crystal & system & functional & remark & harmonic wavenumber (intensity-weighted mean) [cm-1] \\
\hline
OH-terminated α-cristobalite SiO2(101) with 4.9 single Si-OH groups per nm² & band of the Si-O stretch of OH bonded to Hf and Si (mixed with the torsion of OH bonded to Si; 2 modes per cell) at the reacting site before the step Hf-O-H* + ZrCl4 → Hf-O-ZrCl3* + HCl (earlier: HfCl4 binds at O-H and loses Cl as HCl, then H2O replaces the grafted group's Cl with OH, releasing HCl (three times)), 1.6 nm² cell & GGA-PBEsol & such values missed their lab check in r2SCAN+rVV10 & 839 \\